Calculated properties

When PdAu2Cl4 [I4/m] is calculated with r2SCAN+rVV10 with independent particles and HSE06's gap, the electronic permittivity by independent particles is 5.06, the spread of the onset of absorption between polarisations is 0.08 eV, the limiting solar efficiency of a film 500 nm thick is 20.5 % and the absorption coefficient at 589 nm is 3.96 per μm.